[r2SCAN] Hf₃Si₅ (Fdd2): net magnetization = 0.00 μB per atom
[r2SCAN] Pd2HfO5 (P21): formation energy = -1.64 eV atom⁻¹